Computed values

With rigid-ion Morse (force field), we obtain for c-zirconium dioxide an energy relative to the Pbcn structure of 66.11 meV/atom. With rigid-ion Morse (force field), we obtain for rutile SnO2 (space group P42/mnm) an energy relative to the Pbcn structure of -21.98 meV/atom.